First-principles data

We ran DD-r2SCAN + one-dimensional multiphonon theory with HSE06 coupling on a Ga interstitial (Ga_i) in ZnGaInO4 in P2/m (no cation disorder, net spin moment 1 μB in charge state +2 and 0 μB in charge state +1, charge state +2 being a metastable configuration) (remark: one charge is never the lowest (negative U); the same atoms are lower as another defect; from an extrapolated curve; near or past the s-wave limit, so it only shows fast capture; such values missed their lab check badly, and real capture can be far faster) and found that its direct MPE electron capture cross section at 300 K (initial charge +2) is 6e-12 cm².
We ran r2SCAN + one-dimensional multiphonon theory with HSE06 coupling on interstitial N in α-quartz SiO2 in P3221 (net spin 1 μB at charge -2 and 0 μB at charge -3, in a metastable form at charge -2) (remark: one charge is never the lowest (negative U); an unsure charge correction; one vibration describes it poorly; the repulsion is overstated; such values missed their lab check badly, and real capture can be far faster) and found that its direct MPE electron capture cross section at 300 K (initial charge -2) is 2.5e-23 cm².
We ran DD-r2SCAN + one-dimensional multiphonon theory with HSE06 coupling on an In substitutional on Si (In_Si) in 4H-SiC (hexagonal Si site, spin moment 1 μB in charge state 0 and 0 μB in charge state -1) (remark: from an extrapolated curve; near or past the s-wave limit, so it only shows fast capture; such values missed their lab check badly, and real capture can be far faster) and found that its direct non-radiative multiphonon capture cross-section for holes at 300 K, defect initially in charge state -1 is 1.8e-13 cm².
When a Mn substitutional on Ga (Mn_Ga) in GaN (spin state with total moment 4 μB for defect charge 0 and 5 μB for defect charge -1) is calculated with r2SCAN + one-dimensional multiphonon theory with HSE06 coupling (remark: from an extrapolated curve; other routes probably dominate; such values missed their lab check badly, and real capture can be far faster), the direct non-radiative multiphonon capture cross-section for holes at 300 K, defect initially in charge state -1 is 1.1e-18 cm².
We ran HSE06 + one-dimensional multiphonon theory on Mn on Si's site in beta-Si3N4 in P63/m (net spin 4 μB at charge -1 and 5 μB at charge -2) (remark: from an extrapolated curve; other routes probably dominate; such values missed their lab check badly, and real capture can be far faster) and found that its direct non-radiative multiphonon capture cross-section for holes at 300 K, defect initially in charge state -2 is 1.4e-23 cm², its direct non-radiative multiphonon capture cross-section for holes at 150 K, defect initially in charge state -2 is 1.4e-23 cm², its direct non-radiative multiphonon capture cross-section for holes at 450 K, defect initially in charge state -2 is 3.4e-23 cm², its hole capture coefficient C_p at 300 K by direct multiphonon capture, initial charge state -2 is 1.6e-16 cm³/s and its activation energy of the hole capture cross section near 300 K for charge state -2 is 0.03 eV.
When the C–vacancy pair (Vac_Si–C_Si) in Si (spin state with total moment 1 μB for defect charge +1 and 0 μB for defect charge 0) is calculated with HISS + one-dimensional multiphonon theory with HSE06 coupling (remark: the spin is unsure; may be a broken-symmetry spin state; the carrier changes its orbital on the way; such values missed their lab check badly, and real capture can be far faster), the direct non-radiative multiphonon capture cross-section for holes at 300 K, defect initially in charge state 0 is 1.4e-15 cm².
When W on Hf's site in HfZrO4 in Pc (net spin 0 μB at charge +2 and 1 μB at charge +1) is calculated with r2SCAN + one-dimensional multiphonon theory with HSE06 coupling (remark: the host also self-traps holes; other routes probably dominate; such values missed their lab check badly, and real capture can be far faster), the direct non-radiative multiphonon capture cross-section for holes at 300 K, defect initially in charge state +1 is 9.2e-24 cm².
We ran HSE06 + one-dimensional multiphonon theory on a vacant La site (Vac_La) in A-La2O3 (net spin moment: 0 μB for charge -1, 1 μB for charge -2, metastable defect configuration for charge -2) (remark: a lower electronic state was found; one charge is never the lowest (negative U); the carrier changes its orbital on the way; one vibration describes it poorly; from an extrapolated curve; such values missed their lab check badly, and real capture can be far faster) and found that its direct MPE electron capture cross section at 300 K (initial charge -1) is 1.8e-16 cm², its direct MPE electron capture cross section at 150 K (initial charge -1) is 7e-17 cm², its direct MPE electron capture cross section at 450 K (initial charge -1) is 2.9e-16 cm², its electron capture coefficient C_n at 300 K by direct multiphonon capture, initial charge state -1 is 2.1e-09 cm³/s and its apparent activation energy for thermally activated electron capture, from σ_n(T) near 300 K, capture at charge -1 is 0.03 eV.
We ran DD-r2SCAN + one-dimensional multiphonon theory with HSE06 coupling on the vacancy–Nb complex (Vac_O–Nb_Hf) in monoclinic HfO2 in P2_1/c (on O bonded to 4 Hf at 2.20 Å on average, magnetization 1 μB per cell at charge -2 and 2 μB per cell at charge -3, not the lowest-energy form at charge -3) (remark: such values missed their lab check badly, and real capture can be far faster) and found that its direct MPE electron capture cross section at 300 K (initial charge -2) is 1e-18 cm².
When Au at a substitutional site (Au_Ge) in Ge (spin state with total moment 0 μB for defect charge +1 and 1 μB for defect charge 0) is calculated with r2SCAN + one-dimensional multiphonon theory with HSE06 coupling (remark: the spin is unsure; the carrier changes its orbital on the way; depends on the cell's size; from an extrapolated curve; such values missed their lab check badly, and real capture can be far faster), the direct non-radiative multiphonon capture cross-section for holes at 300 K, defect initially in charge state 0 is 6.4e-14 cm².
We ran HSE06 + one-dimensional multiphonon theory on interstitial B in zinc-blende SiGe in F-43m (an ordered alloy, net spin 0 μB at charge +1 and 1 μB at charge 0, in a metastable form at charge 0) (remark: one charge is never the lowest (negative U); other routes probably dominate; such values missed their lab check badly, and real capture can be far faster) and found that its direct non-radiative multiphonon capture cross-section for holes at 300 K, defect initially in charge state 0 is 1.3e-23 cm², its direct non-radiative multiphonon capture cross-section for holes at 450 K, defect initially in charge state 0 is 1e-21 cm², its hole capture coefficient C_p at 300 K by direct multiphonon capture, initial charge state 0 is 2.2e-16 cm³/s and its activation energy of the hole capture cross section near 300 K for charge state 0 is 0.29 eV.
We ran r2SCAN + one-dimensional multiphonon theory with HSE06 coupling on Cr on Ga's site in zinc-blende GaAs in F-43m (net spin 2 μB at charge +1 and 3 μB at charge 0) (remark: may be a broken-symmetry spin state; such values missed their lab check badly, and real capture can be far faster) and found that its direct non-radiative multiphonon capture cross-section for holes at 300 K, defect initially in charge state 0 is 2.1e-14 cm².